Computed values

[WC] Rb3CsS2 (space group P-4m2): ΔH_f = -1.05 eV/atom
[r2SCAN] La2Co4B2SiGe (space group Amm2): ΔH_f = -0.46 eV/atom
[r²SCAN+SOC] AlAuCaSr (space group Amm2): ΔH_f = -0.53 eV/atom
[PBEsol] Hg4SSe3 (space group R3m): ΔH_f = -0.20 eV/atom
[SevenNet-l3i5 (machine-learned potential)] Sn2La4Ca2ON (space group I4/mmm): ΔH_f = -1.32 eV/atom
[r2SCAN] SnAlAgTeS3 (space group P1): ΔH_f = -0.62 eV/atom
[PET-MAD-S 1.6 (machine-learned potential)] ZrInCsF6 (space group C2): ΔH_f = -3.35 eV/atom
[HSE06] cobalt phosphoselenide (space group Pmn21) (remark: doubtful: it includes the strain energy of another functional's geometry): ΔH_f = -0.47 eV/atom
[r²SCAN+rVV10] CuNiRhTa (space group I-4m2): ΔH_f = -0.36 eV/atom
[PET-OMAD-S (machine-learned potential)] Pb2Sc3 (space group R-3m): ΔH_f = -0.31 eV/atom
[LDA] V4C3 (space group Cmmm) (remark: doubtful: it includes the strain energy of another functional's geometry): ΔH_f = -0.55 eV/atom
[LDA] Zn5CdCaSe7 (space group R3m) (remark: doubtful: it includes the strain energy of another functional's geometry): ΔH_f = -0.75 eV/atom
[HSE06] TaCa2NaO5 (space group Immm): ΔH_f = -2.81 eV/atom
[HSE06] PbMnSeTe (space group P4mm) (remark: not the ground state; doubtful: it includes the strain energy of another functional's geometry): ΔH_f = -0.60 eV/atom
[LDA] Ir5InAl4 (space group P4/mmm) (remark: doubtful: it includes the strain energy of another functional's geometry): ΔH_f = -0.78 eV/atom
[HSE06] Al4Ga2ZnY (space group P4/mmm) (remark: doubtful: it includes the strain energy of another functional's geometry): ΔH_f = -0.20 eV/atom
[MACE-MPA-0 (machine-learned potential)] RuC2 (space group Immm): ΔH_f = 0.87 eV/atom
[PET-OMat-S+D3(BJ) (machine-learned potential)] HgLiCl3 (space group C2/m): ΔH_f = -1.28 eV/atom
[mBEEF] AlB4N4P (space group R3m) (remark: doubtful: it includes the strain energy of another functional's geometry): ΔH_f = -0.74 eV/atom
[HSE06+D3(BJ)] Sn2Hf3S5Se5 (space group P3m1): ΔH_f = -1.23 eV/atom
[PET-MAD-S 1.6 (machine-learned potential)] AuAg3Ba4Sb4 (space group C2): ΔH_f = -0.94 eV/atom
[SCAN+rVV10] Cu2CdGeS2Se2 (space group Fmm2): ΔH_f = -0.44 eV/atom
[PBEsol] Pb4SSe2Te (space group P2/m): ΔH_f = -0.48 eV/atom
[LDA] ScGeTe (space group P4/nmm): ΔH_f = -0.89 eV/atom
[SevenNet-0 (machine-learned potential)] NaK3S2 (space group P-4m2): ΔH_f = -1.05 eV/atom
[r2SCAN] PbAgLiF6 (space group P312): ΔH_f = -2.09 eV/atom
[PET-OMAD-S+D3(BJ) (machine-learned potential)] Sn4Cs4Br5Cl7 (space group Pm): ΔH_f = -1.55 eV/atom
[r²SCAN+rVV10] Co2RuFeZr2Sc2 (space group I4mm): ΔH_f = -0.29 eV/atom
[r2SCAN] Co3K2CsSe6 (space group C2/m): ΔH_f = -0.66 eV/atom
[HSE06] Li3HfZr2Se6 (space group P-31m): ΔH_f = -1.49 eV/atom
[r2SCAN] RhAu2Zn4 (space group I4/mmm): ΔH_f = -0.32 eV/atom
[PET-OMat-S (machine-learned potential)] AlNi4As3 (space group P-6m2): ΔH_f = -0.32 eV/atom